{"compound": "orthorhombic Pd-Cu-Sn compound Pd2CuSn", "space_group": "Pmmm", "system": "neutral tin antisite on the copper site (next to 2 Cu, 6 Pd and 4 Sn), 32-site supercell, all Δμ = 0 relative to the elemental phases", "method": "hybrid DFT (HSE06)", "remark": "doubtful: it includes the strain energy of another functional's geometry", "formation energy E_f [eV]": 0.5}